Simulation summary

1. InAs (F-43m) with Hg replacing 3.12% of the In atoms (5.6×10²⁰ cm⁻³), periodically arranged neutral impurities, cell dimensions from r2SCAN+rVV10 for the undoped crystal, no spin-orbit interaction: LAK on r2SCAN geometries (remark: the same calculation in HSE06 missed its lab check) BM shift (undoped host, RBA, same hole density p) 0.353 eV, optical hole mass with EF shifted rigidly in the undoped host bands to give the same hole count 0.490 m0, unscreened plasma frequency ħω_p (rigid-band model of the undoped host, same hole density) 1.25 eV
2. ZnTe:As (F-43m, [As] = 1.1×10²¹ cm⁻³, 6.25% of the Te sublattice), periodically arranged neutral impurities, cell dimensions from r2SCAN+rVV10 for the undoped crystal, no spin-orbit interaction: LAK on r2SCAN geometries (remark: the same calculation in HSE06 missed its lab check) BM shift (undoped host, RBA, same hole density p) 0.454 eV, optical hole mass with EF shifted rigidly in the undoped host bands to give the same hole count 0.548 m0, unscreened plasma frequency ħω_p (rigid-band model of the undoped host, same hole density) 1.67 eV
3. ZnO (space group P63mc) doped with 2.6×10²¹ cm⁻³ Hf (6.25% of the Zn sublattice), ordered neutral dopants, r2SCAN lattice parameters of the pristine host, site symmetry 3m, spin-orbit coupling neglected: r2SCAN (remark: the same calculation in HSE06 missed its lab check; another form is close in energy, and other methods may prefer it) band-filling shift of the absorption edge for as many electrons in the rigid bands of the dopant-free host 2.746 eV, electron optical mass (pristine host, rigid-band model, same carrier concentration) 0.706 m0, rigid-band unscreened plasma energy of the pristine host at equal electron density 3.22 eV
4. In₂O₃ (Ia-3) at a substitutional Ce doping level of 1.9×10²¹/cm³ (6.25% of In positions), neutral dopants periodically arranged on sites of symmetry 2 with 6-fold oxygen coordination, undoped lattice constants from r2SCAN, SOC omitted: HSE06 on r2SCAN geometries (remark: this method missed its lab check; another form is close in energy, and other methods may prefer it; dopant states pin the Fermi level, so the carrier count is an estimate) band-filling shift of the absorption edge for as many electrons in the rigid bands of the dopant-free host 0.647 eV, electron optical mass (pristine host, rigid-band model, same carrier concentration) 0.299 m0, rigid-band unscreened plasma energy of the pristine host at equal electron density 1.19 eV
5. ZnSe (F-43m) with Li on 6.25% of the Zn sites (1.4×10²¹ cm⁻³), periodic array of neutral dopants, at the undoped r2SCAN lattice, no spin-orbit coupling: r2SCAN (remark: the same calculation in HSE06 missed its lab check) BM shift (undoped host, RBA, same hole density p) 0.428 eV, optical hole mass with EF shifted rigidly in the undoped host bands to give the same hole count 0.717 m0, unscreened plasma frequency ħω_p (rigid-band model of the undoped host, same hole density) 1.63 eV
6. GaAs:Ca (F-43m, [Ca] = 1.4×10²¹ cm⁻³, 6.25% of the Ga sublattice), periodically doped with neutral impurities, r2SCAN cell parameters from before doping, excluding SOC: TASK on r2SCAN geometries (remark: the same calculation in HSE06 missed its lab check) energy upshift ΔE of the fundamental absorption edge 0.562 eV
7. GaAlAs2 (P-4m2) with S on 6.25% of the As sites (1.4×10²¹ cm⁻³), ordered alloy, periodic array of neutral dopants, at the undoped r2SCAN lattice, no spin-orbit coupling: LAK on r2SCAN geometries (remark: the same calculation in HSE06 missed its lab check) band-filling shift of the absorption edge for as many electrons in the rigid bands of the dopant-free host 0.372 eV, electron optical mass (pristine host, rigid-band model, same carrier concentration) 0.386 m0, rigid-band unscreened plasma energy of the pristine host at equal electron density 2.21 eV
8. CdTe (F-43m) with N replacing 6.25% of the Te atoms (9.0×10²⁰ cm⁻³), periodically arranged neutral impurities, cell dimensions from r2SCAN+rVV10 for the undoped crystal, no spin-orbit interaction: HSE06 on r2SCAN geometries (remark: this method missed its lab check) BM shift (undoped host, RBA, same hole density p) 0.392 eV, optical hole mass with EF shifted rigidly in the undoped host bands to give the same hole count 0.616 m0, unscreened plasma frequency ħω_p (rigid-band model of the undoped host, same hole density) 1.42 eV
9. Mo-site-doped 2H-MoTe₂ (P63/mmc) with an atomic ratio V/(Mo + V) of 4.17% (5.4×10²⁰ cm⁻³), bulk layered material, ordered neutral dopants, lattice constants fixed at pristine r2SCAN+rVV10 values, SOC neglected: TASK on r2SCAN+rVV10 geometries (remark: the same calculation in HSE06 missed its lab check) BM shift (undoped host, RBA, same hole density p) 0.100 eV, optical hole mass with EF shifted rigidly in the undoped host bands to give the same hole count 1.13 m0, unscreened plasma frequency ħω_p (rigid-band model of the undoped host, same hole density) 0.813 eV
10. CdTe (F-43m) with Li on 6.25% of the Cd sites (9.0×10²⁰ cm⁻³), periodic array of neutral dopants, at the undoped r2SCAN+rVV10 lattice, no spin-orbit coupling: TASK on r2SCAN geometries (remark: the same calculation in HSE06 missed its lab check) BM shift (undoped host, RBA, same hole density p) 0.362 eV, optical hole mass with EF shifted rigidly in the undoped host bands to give the same hole count 0.640 m0, unscreened plasma frequency ħω_p (rigid-band model of the undoped host, same hole density) 1.39 eV
11. ZnSe (F-43m) with Cl on 3.12% of the Se sites (6.9×10²⁰ cm⁻³), periodic array of neutral dopants, at the undoped r2SCAN lattice, no spin-orbit coupling: HSE06 on r2SCAN geometries (remark: this method missed its lab check) band-filling shift of the absorption edge for as many electrons in the rigid bands of the dopant-free host 1.325 eV, electron optical mass (pristine host, rigid-band model, same carrier concentration) 0.370 m0, rigid-band unscreened plasma energy of the pristine host at equal electron density 1.60 eV
12. antimony-doped 2H-MoTe₂ (P63/mmc) at a doping concentration of 1.6×10²¹ cm⁻³ (6.25% of Te sites), bulk layered material, ordered neutral dopants, lattice constants fixed at pristine r2SCAN+rVV10 values, SOC neglected: TASK on r2SCAN+rVV10 geometries (remark: the same calculation in HSE06 missed its lab check) BM shift (undoped host, RBA, same hole density p) 0.194 eV, optical hole mass with EF shifted rigidly in the undoped host bands to give the same hole count 1.26 m0, unscreened plasma frequency ħω_p (rigid-band model of the undoped host, same hole density) 1.33 eV
13. MgZnO2 (Pmc21) with W on 3.12% of the Mg sites (6.6×10²⁰ cm⁻³), ordered alloy, periodic array of neutral dopants, at the undoped r2SCAN lattice, site symmetry m, no spin-orbit coupling: TASK on r2SCAN geometries (remark: the same calculation in HSE06 missed its lab check; another form is close in energy, and other methods may prefer it) band-filling shift of the absorption edge for as many electrons in the rigid bands of the dopant-free host 0.695 eV, electron optical mass (pristine host, rigid-band model, same carrier concentration) 0.459 m0, rigid-band unscreened plasma energy of the pristine host at equal electron density 1.41 eV
14. Mo_Mg-doped MgZnO₂ (Pmc2_1, 3.12% of Mg sites, 6.6×10^20 cm^-3), ordered alloy, periodic array of neutral dopants, at the undoped r2SCAN lattice, site symmetry 1, no spin-orbit coupling: r2SCAN (remark: the same calculation in HSE06 missed its lab check; another form is close in energy, and other methods may prefer it) band-filling shift of the absorption edge for as many electrons in the rigid bands of the dopant-free host 0.760 eV, electron optical mass (pristine host, rigid-band model, same carrier concentration) 0.439 m0, rigid-band unscreened plasma energy of the pristine host at equal electron density 1.44 eV
15. CdTe (F-43m) with I replacing 1.56% of the Te atoms (2.3×10²⁰ cm⁻³), periodically arranged neutral impurities, cell dimensions from r2SCAN+rVV10 for the undoped crystal, no spin-orbit interaction: r2SCAN (remark: the same calculation in HSE06 missed its lab check) band-filling shift of the absorption edge for as many electrons in the rigid bands of the dopant-free host 0.850 eV, electron optical mass (pristine host, rigid-band model, same carrier concentration) 0.275 m0, rigid-band unscreened plasma energy of the pristine host at equal electron density 1.06 eV
16. InGaZnO₄:Ti (R3m) at a doping concentration of 4.9×10²⁰ cm⁻³ (4% of Zn replaced), Ga and Zn ordered into separate layers, periodic impurities in the neutral charge state, lattice vectors from r2SCAN before doping, SOC off: r2SCAN (remark: the same calculation in HSE06 missed its lab check) band-filling shift of the absorption edge for as many electrons in the rigid bands of the dopant-free host 1.141 eV, electron optical mass (pristine host, rigid-band model, same carrier concentration) 0.415 m0, rigid-band unscreened plasma energy of the pristine host at equal electron density 1.81 eV